Computed values

| Formula | Case | Functional | Remark | Result |
|---|---|---|---|---|
| low-density amorphous InGaZnO4 (5.53 g/cm³) | O atom (bonded to 1 In, 1 Ga and 1 Zn; to 1 In, 1 Ga and 2 Zn without the defect; 1.90 Å from the defect) at an O vacancy (charge +2; the missing O was bonded to 1 In, 2 Ga and 1 Zn; nearest metals In at 2.4 Å, Ga at 2.5 Å, Zn at 2.5 Å, Ga at 2.7 Å and Ga at 3.3 Å) | r2SCAN | such values missed their lab check; a learned potential made the glass | C_Q(¹⁷O) 4.62 MHz; EFG asymmetry parameter η 0.67 |
| amorphous In-Zn oxide (In:Zn = 1:3) | O atom (bonded to 4 Zn; 3.86 Å from the defect) at interstitial H (charge -1; as a hydroxyl; nearest metals Zn at 2.2 Å, In at 2.4 Å, Zn at 2.5 Å, In at 2.6 Å and Zn at 2.6 Å) | r2SCAN | such values missed their lab check; a learned potential made the glass; it may ionize in a larger cell; metals trap two of the electrons, and in HSE06 such forms are almost never as stable as charge +1; includes a lasting rearrangement of the glass | C_Q(¹⁷O) 2.74 MHz; EFG asymmetry parameter η 0.41 |
| amorphous In-Zn oxide (In:Zn = 5:1) | O atom (bonded to 3 In and 1 Zn; 2.63 Å from the defect) at an O vacancy holding two H (charge 0; as two H on metals; the missing O was bonded to 3 In; nearest metals In at 2.0 Å, In at 2.1 Å, In at 2.3 Å, In at 2.8 Å and In at 3.3 Å) | LAK on r²SCAN geometries | such values missed their lab check; a learned potential made the glass | C_Q(¹⁷O) 4.47 MHz |
| amorphous 3:1:2 indium-gallium-zinc oxide | O atom (bonded to 1 In, 1 Ga and 1 Zn at 1.85 to 2.19 Å), defect-free, quenched sample 1 | r2SCAN | such values missed their lab check; a learned potential made the glass; the sign means little, as η is near 1 | C_Q(¹⁷O) 4.73 MHz; EFG asymmetry parameter η 1 |